{"formula": "cubic P2Sn", "sg": "Pa-3, no. 205", "xc": "r2SCAN meta-GGA", "formation energy [eV per atom]": -0.04}
{"formula": "monoclinic AlMo2Nb2W", "sg": "Cm, no. 8", "xc": "DFT (PBEsol)", "density of states within about 0.4 eV of the Fermi level [states/eV per atom]": 0.798, "shear modulus (Hill average) [GPa]": 73.47, "Young's modulus (Hill average) [GPa]": 198.2, "highest zone-centre vibration of the computed cell [cm⁻¹]": 337.6, "energy of mixing from AlNb2Mo3 and AlNb2W3 in the Cmmm structure [meV/atom]": 4.920, "Poisson's ratio (Hill average)": 0.349}
{"formula": "trigonal F6MgSn", "sg": "P312, no. 149", "xc": "PBEsol+D3(BJ)", "computed band gap [eV]": 5.14}
{"formula": "cubic Co3Si", "sg": "Pm-3m, no. 221", "xc": "RPA@PBEsol", "remark": "doubtful: it includes the strain energy of another functional's geometry", "formation energy [eV per atom]": -0.16}